First-principles data

crystal & space group & theory & remark & site magnetic moment (max.) [μB] & spontaneous magnetization [T] & absolute spin polarisation at the Fermi level [%] & lowest energy among non-FM spin configurations, referenced to FM [meV per magnetic atom] \\
\hline
VFe$_{2}$B$_{4}$ & Immm & DFT-r2SCAN & - & 2.15 & 0.00 & 0.00 & -21 \\
Ag8Cd15Al8IrO32 & I-4 & DFT-r2SCAN & the magnetic order is undecided & 0.91 & 0.03 & 20 & 0.0 \\